Simulation summary

Calculations on (cyclopentadienyl)tris(dimethylamido)hafnium adsorbed on a full inhibitor layer of butanethiol (bound by BuSH → C4H9S* + ½ H2; 5.7 per nm²) on bare (0001) face of ruthenium (at a gas pressure of 10 Pa, in a 1.57 nm² simulation cell) with transition-state theory on rev-vdW-DF2//r²SCAN+rVV10 (remark: not checked against measurements; with estimated vibrations) yield a log10 of the equilibrium fractional coverage by the intact molecule at 250 °C, ignoring reactions of -10.4. Calculations on gaseous In(dmp) (name: (3-dimethylaminopropyl)indium) with ωB97M-V//ωB97X-D3(BJ) (remark: not checked against measurements) yield a vertical ionisation energy (VIE) of 6.52 eV and an adiabatic ionisation potential (AIP) of 6.34 eV. With DFT-r2SCAN, we obtain for a Zn atom (bonded to 3 O at 1.86 to 1.92 Å) in amorphous Ga-Zn oxide (Ga:Zn = 1:5) (defect-free, quenched sample 1) (remark: such values missed their lab check; a learned potential made the glass) a ⁶⁷Zn quadrupolar coupling constant C_Q of 54.9 MHz and an EFG asymmetry parameter η of 0.29. With scalar-relativistic r²SCAN, we obtain for a free pair of neutral vanadium and rubidium atoms (lowest unrestricted SCF solution located) a number of spin-up minus spin-down electrons with the atoms 0.25 Å apart of 0.00, a number of spin-up minus spin-down electrons with the atoms 0.3 Å apart of 2, a number of spin-up minus spin-down electrons with the atoms 0.35 Å apart of 2, a number of spin-up minus spin-down electrons with the atoms 0.4 Å apart of 2, a number of spin-up minus spin-down electrons with the atoms 0.45 Å apart of 2 and a number of spin-up minus spin-down electrons with the atoms 0.5 Å apart of 2. With HISS, we obtain for interstitial F in non-crystalline In-Ga oxide of metal ratio In:Ga = 3:1 (fluoride site in the -1 state, F bound to 3 In (2.09, 2.34, 2.37 Å), EF at the CB edge, vs. ½F2) (remark: a learned potential made the glass; not checked against measurements; one site in one model; includes a lasting rearrangement of the glass) an E_f (q = -1) of -3.55 eV. Calculations on a surface Ru atom (bonded to H, 6 Al and 4 Ru; 0.1 Å above the adsorbate-free surface's top heavy atom) beside reacted SiH(NMe2)3 (split into C6H18N3Si (on Ru) and H (on Ru)) on clean RuAl(110) surface (1.00 nm⁻² coverage) with RPBE ΔSCF on r²SCAN+rVV10 geometries (remark: its lab check passed, but had no case like this; its calibration, in a metal, may not carry over; other products may be lower) yield a BE(Ru 3d5/2) relative to the Fermi edge with single-line experimental calibration of 278.61 eV. With r²SCAN+rVV10, we obtain for the reaction PH3(g) → PH2* + H* (dissociative adsorption) at the two atoms of one dimer (bare Si and bare Si) on clean Si(001)-(2×1) with one Ge substituted at the closest like top-layer site that is not bonded to the reaction site (cell cross-section 2.36 nm² parallel to the surface) (remark: not checked against measurements; the adsorbed state is at another site) an adsorption energy before reaction (negative if bound) of -1.36 eV. Calculations on an O atom (neighbours Ga at 1.83 Å (which has 4 O), In at 2.14 Å (4 O), In at 2.17 Å (6 O); 2.18 Å from the defect) at an O vacancy (charge +2; the missing O was bonded to 1 In and 2 Ga; nearest metals Ga at 2.3 Å, Ga at 2.3 Å, Ga at 2.6 Å, Ga at 2.8 Å and In at 3.1 Å) in a-InGaO (In:Ga = 1:1) (1 eV broadening, energies calibrated against the measured ZnO peak) with LAK with a full core hole on r²SCAN geometries (remark: not checked against measurements; a learned potential made the glass) yield an O K-edge σ_abs at peak 1 of 4 of 1.15 Mb, an O K-edge absorption cross section at the 2nd of 4 peaks of 0.75 Mb, an O K-edge XANES intensity at the top of peak 3 of 4 (as a cross section) of 0.57 Mb and an O K-edge absorption cross section at the 4th of 4 peaks of 0.39 Mb.